Pb7Se5Te2 (R-3m, no. 166)
functional: PBEsol
remark: doubtful
hole mass (harmonic mean over directions): 0.110 m_e

zinc nickel oxide (Zn5NiO6) (C2/m, no. 12)
functional: r²SCAN
hole mass (harmonic mean over directions): 1.044 m_e
largest spin moment on one atom: 1.659 μB

barium calcium antimonide (BaCa2Sb2) (P-3m1, no. 164)
functional: SCAN
hole mass (harmonic mean over directions): 0.562 m_e

Ba3BeN2Se (P4/mmm, no. 123)
functional: r²SCAN
hole mass (harmonic mean over directions): 0.814 m_e

Li3NbO4 (Imm2)
functional: BLYP
remark: doubtful
hole mass (harmonic mean over directions): 3.225 m_e

copper cadmium gallium sulfide (CuCd2GaS4) (I-4, no. 82)
functional: PBEsol+U
hole mass (harmonic mean over directions): 0.325 m_e

Sr3AsIBr2 (P4/mmm, no. 123)
functional: PBEsol
hole mass (harmonic mean over directions): 0.351 m_e
shear modulus (Hill average): 18.91 GPa
Young's modulus (Hill average): 47.14 GPa
elastic constant C11: 75.05 GPa
elastic constant C12: 6.69 GPa

Mg2SnSiAs4 (I-4, no. 82)
functional: BEEF-vdW
hole mass (harmonic mean over directions): 0.222 m_e
shear modulus (Hill average): 25.48 GPa
Young's modulus (Hill average): 65.48 GPa
elastic constant C11: 76.38 GPa
elastic constant C12: 37.68 GPa

Sr5Se2S2Te (Cm, no. 8)
functional: r²SCAN
hole mass (harmonic mean over directions): 0.505 m_e
highest zone-centre vibration of the computed cell: 216.4 cm⁻¹
energy of mixing from Sr5Se4Te and Sr5S4Te in the I4/m structure: 4.280 meV/atom

LuTeCl (P4/nmm, no. 129)
functional: WC
hole mass (harmonic mean over directions): 0.303 m_e

In2PAs (I-42d, no. 122)
functional: r²SCAN
hole mass (harmonic mean over directions): 0.100 m_e

SrPbCdO2ICl (Cm)
functional: r²SCAN
hole mass (harmonic mean over directions): 1.106 m_e

FrKBrCl (P2/m)
functional: HSE12
remark: doubtful
hole mass (harmonic mean over directions): 1.619 m_e

K2TeO3 (Cc, no. 9)
functional: PBEsol
hole mass (harmonic mean over directions): 2.932 m_e
shear modulus (Hill average): 12.76 GPa
Young's modulus (Hill average): 32.57 GPa
Poisson's ratio (Hill average): 0.276
longitudinal speed of sound in a polycrystal: 3.386 km/s

Mg2SeTe (P4/mmm, no. 123)
functional: LDA
remark: doubtful
hole mass (harmonic mean over directions): 0.316 m_e

BaSr5SO3Te2 (Cm)
functional: PBEsol
hole mass (harmonic mean over directions): 0.392 m_e
shear modulus (Hill average): 24.03 GPa
Young's modulus (Hill average): 62.19 GPa
Poisson's ratio (Hill average): 0.294
longitudinal speed of sound in a polycrystal: 4.075 km/s